First-principles data

* Sr2Au3In4Sn intermetallic in P-4m2, #115: r²SCAN DOS at EF 0.39 per eV per atom